Relaxed structures from a DFT study of these cases:
- bulk tetragonal (P42/nmc) ZrO2; clamped to the polar phase's lattice in its (100) plane, pseudocubic indices, fourfold axis in the plane along the polar phase's long axis
- bulk rock-salt TiN; stress-free
- a shorted capacitor of tetragonal (P42/nmc) ZrO2 (100) between N-ended TiN(111) electrodes; 8 cation planes thick, clamped to the polar phase's lattice, pseudocubic indices, fourfold axis in the plane along the polar phase's long axis, rock-salt TiN strained to fit the film, abrupt single-domain model

They can include metastable forms, forms that only their symmetry keeps from distorting, and reference structures, such as a clean host or a free molecule. Many lattices were held, and may come from another functional. Learned potentials proposed many of the starting structures, and made any amorphous part.

A periodic stack of film and electrode (60 N, 96 O, 50 Ti and 48 Zr atoms), relaxed in r2SCAN+rVV10 with its third lattice vector free:
254
Lattice="5.2694 0 0 0 15.1772 0 0.246 4.5418 36.9938" pbc="T T T"
Zr 0.675 0.476 0.144
Zr 2.657 12.888 0.073
O 4.306 14.197 0.905
O 1.271 6.808 1.048
O 3.902 5.831 1.081
O 3.99 11.643 1.132
O 3.724 8.613 1.159
O 4.527 1.593 1.289
O 1.482 11.659 1.32
O 1.84 1.65 1.357
O 1.106 4.211 1.439
O 1.643 14.261 1.442
Zr 0.076 12.854 2.233
Zr 3.189 0.399 2.297
Zr 5.17 7.693 2.315
Zr 2.922 10.381 2.364
Zr 2.606 5.143 2.53
Zr 0.509 2.52 2.646
O 1.122 9.07 3.065
O 3.977 3.835 3.44
O 4.215 6.415 3.639
O 4.457 11.477 3.589
O 3.816 14.017 3.573
O 1.572 6.46 3.705
O 3.861 8.966 3.717
O 1.872 1.24 3.804
O 4.511 1.333 3.836
O 1.099 13.64 3.926
O 1.454 3.867 3.978
O 1.936 11.177 3.971
Zr 0.205 10.176 4.817
Zr 0.112 5.205 4.902
Zr 2.827 12.757 4.902
Zr 2.988 2.576 5.033
Zr 2.878 7.632 4.956
Zr 0.261 15.105 5.03
O 1.72 8.868 6.044
O 4.606 3.73 6.068
O 3.836 6.274 6.162
O 4.394 8.816 6.161
O 3.823 11.38 6.175
O 4.388 13.899 6.227
O 1.282 1.192 6.301
O 3.931 1.276 6.334
O 1.205 6.256 6.279
O 1.122 11.299 6.35
O 1.788 13.87 6.337
O 1.994 3.627 6.48
Zr 2.758 10.185 7.406
Zr 0.284 2.521 7.521
Zr 0.145 7.623 7.472
Zr 0.164 12.652 7.523
Zr 2.825 15.213 7.532
Zr 2.787 5.108 7.592
O 3.917 3.822 8.74
O 4.382 6.344 8.709
O 1.197 8.885 8.698
O 3.824 8.875 8.69
O 1.816 1.301 8.806
O 4.459 1.307 8.835
O 1.735 6.371 8.811
O 1.764 11.38 8.808
O 4.361 11.409 8.791
O 1.19 13.905 8.842
O 3.828 13.935 8.808
O 1.265 3.829 8.872
Zr 2.875 2.575 10.046
Zr 0.151 5.099 10.034
Zr 2.807 7.682 10.014
Zr 0.164 10.145 9.988
Zr 2.755 12.693 10.069
Zr 0.147 15.174 10.094
O 3.808 6.346 11.214
O 4.391 8.869 11.244
O 4.465 3.811 11.297
O 1.753 8.868 11.315
O 1.12 11.377 11.323
O 4.335 13.936 11.339
O 1.212 16.427 11.338
O 3.86 16.479 11.342
O 1.834 3.737 11.426
O 1.193 6.295 11.368
O 3.771 11.428 11.402
O 1.694 13.889 11.384
Zr 0.126 7.627 12.53
Zr 2.752 15.244 12.532
Zr 2.812 5.121 12.576
Zr 5.316 12.597 12.622
Zr 0.253 2.55 12.652
Zr 2.721 10.193 12.658
O 4.361 6.234 13.648
O 4.002 3.792 13.783
O 3.809 8.797 13.829
O 1.185 8.946 13.838
O 1.617 11.473 13.824
O 3.639 13.911 13.83
O 1.759 16.521 13.832
O 1.684 6.424 13.883
O 1.004 13.901 13.931
O 4.379 16.409 13.871
O 1.358 3.871 13.986
O 4.26 11.349 14.014
Zr 2.957 2.509 14.96
Zr 0.122 5.162 15.071
Zr 2.689 7.655 15.12
Zr 0.196 10.159 15.119
Zr 2.438 12.948 15.27
Zr 5.048 14.888 15.268
O 4.317 6.853 16.03
O 4.136 13.417 16.224
O 1.476 11.293 16.332
O 1.618 14.637 16.291
O 4.165 4.014 16.357
O 1.341 8.529 16.439
O 4.047 16.431 16.396
O 1.614 2.664 16.523
O 1.573 5.685 16.493
O 4.01 9.398 16.506
Zr 4.895 7.75 17.735
Zr 2.412 10.068 17.747
Zr 5.207 2.6 17.781
Zr 2.72 4.632 17.836
Zr 2.492 15.902 17.832
O 3.989 6.01 18.454
O 3.345 2.701 18.551
O 3.254 11.559 18.63
O 0.71 16.189 18.581
O 3.34 8.492 18.844
O 0.711 9.482 18.82
O 0.92 4.069 18.904
O 3.387 14.591 18.88
Zr 3.867 12.98 19.889
Ti 3.254 8.216 20.711
Ti 0.614 9.895 20.656
Ti 0.691 3.887 20.784
N 2.411 9.834 21.232
N 4.968 11.496 21.197
N 2.31 6.73 21.338
N 5.045 8.332 21.252
N 5.059 17.46 21.299
N 2.473 3.814 21.365
N 5.011 5.386 21.433
N 2.477 12.852 21.395
N 5.013 14.301 21.39
N 2.424 15.922 21.465
Ti 0.644 15.966 22.114
Ti 3.292 5.326 22.23
Ti 0.636 6.879 22.24
Ti 3.311 17.498 22.155
Ti 0.701 12.857 22.276
Ti 3.255 11.15 22.356
Ti 3.263 14.496 22.411
N 1.558 14.348 23.642
N 4.208 15.904 23.613
N 4.055 3.74 23.716
N 1.56 5.341 23.745
N 4.188 6.735 23.722
N 1.59 11.395 23.68
N 4.203 12.837 23.689
N 1.55 17.343 23.722
N 1.439 8.235 23.809
N 4.085 9.926 23.78
Ti 2.335 3.769 24.719
Ti 4.955 8.353 24.726
Ti 2.31 9.749 24.741
Ti 5.04 17.437 24.718
Ti 5.042 5.261 24.79
Ti 2.404 6.82 24.781
Ti 5.091 11.317 24.777
Ti 5.119 14.364 24.843
Ti 2.389 15.899 24.834
Ti 2.495 12.84 24.873
N 0.639 3.743 25.995
N 3.285 5.262 26.021
N 3.274 8.307 26.031
N 0.643 9.823 26.029
N 0.668 12.842 26.034
N 3.299 14.372 26.015
N 0.64 15.906 26
N 3.281 17.415 26.013
N 0.634 6.776 26.053
N 3.295 11.339 26.064
Ti 4.176 3.753 27.237
Ti 1.539 5.248 27.247
Ti 4.139 6.775 27.245
Ti 1.508 8.308 27.243
Ti 1.531 14.383 27.217
Ti 4.178 15.853 27.186
Ti 1.5 17.384 27.192
Ti 4.177 9.835 27.252
Ti 1.523 11.364 27.271
Ti 4.164 12.889 27.251
N 2.392 3.747 28.419
N 5.039 5.262 28.441
N 2.408 6.787 28.449
N 2.412 12.848 28.432
N 5.044 14.368 28.43
N 2.406 15.892 28.406
N 5.05 17.41 28.41
N 5.038 8.301 28.454
N 2.392 9.817 28.482
N 5.052 11.323 28.474
Ti 3.292 17.431 29.546
Ti 0.636 6.752 29.627
Ti 3.231 14.336 29.593
Ti 0.569 15.873 29.601
Ti 0.654 3.797 29.714
Ti 3.368 5.317 29.721
Ti 3.293 8.312 29.712
Ti 0.64 12.831 29.675
Ti 3.386 11.255 29.764
Ti 0.724 9.833 29.856
N 4.228 9.743 30.704
N 1.601 11.435 30.718
N 4.162 18.864 30.712
N 1.64 5.252 30.752
N 4.087 6.853 30.789
N 1.449 8.235 30.834
N 4.102 12.913 30.795
N 1.496 14.372 30.76
N 4.17 15.861 30.768
N 1.524 17.4 30.78
Ti 2.496 15.993 31.98
Ti 2.512 18.959 32.148
Ti 2.201 6.761 32.191
Ti 2.419 12.668 32.161
Ti 5.031 14.331 32.191
Ti 4.997 8.238 32.302
Ti 5.131 17.438 32.267
N 3.351 17.39 32.92
N 3.246 14.37 33.054
N 0.725 15.82 33.067
N 0.822 18.802 33.098
N 0.561 6.806 33.204
N 0.728 13.015 33.23
N 2.901 5.303 33.282
N 3.279 8.144 33.287
N 0.544 9.836 33.298
N 3.201 11.328 33.272
Ti 5.011 11.452 33.815
Ti 2.322 9.739 33.852
Ti 1.259 4.95 34.331
Zr 1.886 14.725 34.571
Zr 3.822 6.732 34.902
O 4.954 5.173 35.463
O 2.733 16.129 35.615
O 2.089 6.268 35.726
O 2.166 10.065 35.708
O 4.804 11.324 35.679
O 1.859 18.87 35.831
O 2.042 13.236 35.882
O 4.741 8.173 36.003
Zr 0.42 9.649 36.799
Zr 3.06 11.864 36.755

A periodic stack of film and electrode (60 N, 96 O, 50 Ti and 48 Zr atoms), relaxed in r2SCAN+rVV10 with its third lattice vector free:
254
Lattice="5.2694 0 0 0 15.1772 0 -1.393 0.1217 34.8697" pbc="T T T"
Zr 5.095 14.99 0.012
Zr 2.467 7.755 0.144
Zr 5.103 4.9 0.164
O 3.338 0.964 0.397
O 0.724 1.613 0.466
O 3.333 11.037 0.497
O 0.686 11.658 0.532
O 3.301 5.958 0.64
O 0.668 6.701 0.64
O 1.375 14.113 1.236
O 3.978 3.538 1.299
O 1.389 3.971 1.287
O 4.015 8.656 1.304
O 1.351 9.074 1.322
O 3.992 13.721 1.258
Zr 0.177 2.563 2.534
Zr 0.156 12.688 2.508
Zr 2.788 15.077 2.535
Zr 2.802 4.961 2.589
Zr 0.171 7.656 2.597
Zr 2.8 10.055 2.559
O 4.601 0.825 3.064
O 1.967 1.636 3.118
O 4.618 5.882 3.129
O 1.977 6.724 3.15
O 4.594 10.98 3.142
O 1.96 11.785 3.113
O 3.901 3.54 3.796
O 1.256 3.98 3.788
O 3.889 8.631 3.801
O 1.264 9.073 3.814
O 3.879 13.679 3.768
O 1.244 14.108 3.756
Zr 2.469 2.6 5.088
Zr -0.162 4.934 5.094
Zr 2.469 7.676 5.105
Zr -0.168 10.01 5.106
Zr 2.467 12.731 5.079
Zr -0.165 15.051 5.07
O 3.3 0.832 5.62
O 0.655 1.645 5.624
O 3.296 5.896 5.638
O 0.658 6.714 5.643
O 3.29 10.965 5.645
O 0.665 11.773 5.647
O 4.013 3.553 6.324
O 1.38 3.991 6.319
O 4.012 8.619 6.334
O 1.377 9.058 6.341
O 4.017 13.672 6.311
O 1.38 14.118 6.307
Zr 0.172 2.596 7.61
Zr 2.806 4.947 7.612
Zr 0.173 7.667 7.624
Zr 2.809 10.013 7.629
Zr 0.177 12.721 7.614
Zr 2.813 15.061 7.61
O 4.623 0.826 8.147
O 1.992 1.661 8.137
O 4.618 5.894 8.162
O 1.985 6.72 8.161
O 4.627 10.949 8.156
O 1.989 11.783 8.158
O 3.898 3.553 8.845
O 1.265 3.995 8.844
O 3.905 13.666 8.847
O 1.271 14.119 8.846
O 3.905 8.614 8.861
O 1.266 9.059 8.867
Zr 2.471 2.59 10.129
Zr -0.165 4.945 10.13
Zr 2.468 7.673 10.14
Zr 2.473 12.718 10.145
Zr -0.165 15.058 10.139
Zr -0.167 10.015 10.155
O 3.273 0.802 10.628
O 0.639 1.677 10.63
O 3.269 10.921 10.642
O 0.639 11.804 10.639
O 3.277 5.881 10.658
O 0.651 6.728 10.671
O 4.012 3.542 11.368
O 1.367 3.999 11.368
O 3.998 8.6 11.395
O 1.374 9.06 11.401
O 4.008 13.655 11.382
O 1.371 14.125 11.382
Zr 0.186 2.578 12.64
Zr 2.803 4.95 12.613
Zr 2.825 15.067 12.647
Zr 0.179 7.669 12.654
Zr 2.824 10.016 12.676
Zr 0.197 12.718 12.658
O 4.695 0.749 13.033
O 2.061 1.737 13.037
O 4.707 10.862 13.039
O 2.066 11.861 13.044
O 4.663 5.832 13.084
O 2.011 6.744 13.16
O 3.908 3.535 13.887
O 1.312 4.027 13.897
O 3.934 8.57 13.938
O 1.288 9.059 13.925
O 3.949 13.648 13.908
O 1.312 14.159 13.912
Zr -0.187 4.96 15.032
Zr 2.452 2.552 15.088
Zr -0.173 10.064 15.097
Zr 2.466 12.726 15.11
Zr -0.181 15.098 15.105
O 0.474 1.885 15.236
Zr 2.43 7.651 15.159
O 3.132 0.649 15.266
O 3.139 10.776 15.25
O 0.506 12.003 15.267
O 3.196 5.761 15.436
O 0.469 6.835 15.471
O 1.317 9.167 16.448
O 3.93 3.582 16.471
O 1.21 4.133 16.486
O 3.962 8.567 16.499
O 3.955 13.641 16.465
O 1.327 14.22 16.479
O -0.525 0.673 17.285
O 2.097 1.853 17.26
O -0.491 10.811 17.281
O 2.147 11.991 17.282
Zr 0.181 2.495 17.374
Zr 2.735 5.104 17.41
O 2.093 6.977 17.35
Zr 2.864 10.177 17.382
Zr 0.226 12.626 17.41
Zr 0.225 7.659 17.524
Zr 2.847 15.211 17.479
O -0.679 5.862 17.918
N 0.761 2.817 19.549
N 3.393 4.227 19.483
N 0.861 8.896 19.497
N 3.521 13.49 19.496
N 0.931 14.94 19.532
N 3.463 1.255 19.596
N 1.078 5.869 19.58
N 3.555 7.484 19.606
N 3.403 10.421 19.597
N 0.783 11.971 19.599
Ti 4.453 5.816 19.944
Ti 1.709 1.308 20.417
Ti 1.756 13.461 20.434
Ti 4.409 14.97 20.427
Ti 4.301 2.817 20.485
Ti 1.702 4.341 20.501
Ti 1.829 7.386 20.505
Ti 4.389 8.913 20.482
Ti 1.67 10.421 20.456
Ti 4.313 11.951 20.457
N -0.024 1.289 21.799
N 2.587 2.818 21.803
N -0.051 4.353 21.76
N 2.613 5.871 21.817
N 0.01 7.413 21.818
N 2.605 8.919 21.83
N -0.029 10.43 21.817
N 2.601 11.955 21.812
N -0.036 13.464 21.816
N 2.61 14.953 21.815
Ti 3.483 1.306 23.023
Ti 0.863 2.822 23.013
Ti 3.49 4.396 22.972
Ti 0.801 5.884 22.986
Ti 3.507 7.375 23.01
Ti 0.867 8.92 23.028
Ti 3.481 10.416 23.041
Ti 0.854 11.938 23.039
Ti 3.486 13.468 23.018
Ti 0.842 14.972 23.01
N 1.715 1.31 24.179
N -0.915 2.84 24.171
N 1.723 4.359 24.168
N -0.908 5.871 24.183
N 1.732 7.383 24.195
N -0.904 8.9 24.204
N 1.728 10.423 24.209
N -0.908 11.937 24.205
N 1.726 13.453 24.197
N -0.91 14.965 24.186
Ti -0.048 1.304 25.349
Ti 2.593 2.835 25.345
Ti -0.031 4.342 25.354
Ti 2.618 5.853 25.362
Ti -0.035 7.378 25.376
Ti 2.611 8.913 25.387
Ti -0.02 10.415 25.387
Ti 2.602 11.923 25.385
Ti -0.031 13.467 25.379
Ti 2.604 14.978 25.359
N 3.48 1.313 26.58
N 0.837 2.835 26.573
N 3.481 4.344 26.608
N 0.846 5.859 26.596
N 3.484 7.381 26.609
N 0.846 8.899 26.632
N 3.487 10.412 26.619
N 0.851 11.935 26.612
N 3.483 13.456 26.621
N 0.827 14.967 26.587
Ti 1.671 1.29 27.792
Ti -0.97 2.828 27.857
Ti 1.745 4.344 27.911
Ti -0.932 5.81 27.93
Ti 1.705 7.384 27.913
Ti -0.89 8.867 27.946
Ti 1.706 10.364 27.94
Ti -0.928 11.937 27.906
Ti 1.757 13.418 27.914
Ti -0.948 14.922 27.9
N 2.564 2.763 28.821
N 2.563 15.033 28.824
N -0.069 1.31 28.884
N 0.036 4.321 28.851
N 2.57 5.923 28.858
N -0.07 7.292 28.869
N 2.665 8.891 28.866
N -0.067 10.497 28.892
N 2.575 11.864 28.868
N 0.041 13.465 28.859
Ti 3.476 1.294 30.423
Ti 0.885 2.879 30.43
Ti 0.838 5.857 30.549
Ti 3.566 10.423 30.541
Ti 0.888 11.941 30.532
Ti 0.881 14.908 30.451
Ti 3.489 7.369 30.558
N 1.752 4.337 31.146
N 1.773 13.446 31.15
N 1.739 1.309 31.164
N -0.873 2.742 31.229
N -0.866 8.894 31.151
N -0.909 14.985 31.172
N -0.914 5.862 31.329
N 1.721 7.359 31.306
N 1.802 10.489 31.33
N -0.836 11.881 31.425
Ti 3.635 4.203 32.094
Ti 1.004 8.962 32.114
Ti 3.657 13.517 32.126
O 2.44 3.956 33.625
O -0.354 4.216 33.594
O 2.281 8.81 33.619
O -0.193 8.997 33.648
O 2.439 13.848 33.594
O -0.368 13.939 33.586
Zr 1.082 2.902 34.796
Zr 3.695 9.987 34.844
Zr 1.053 12.941 34.834
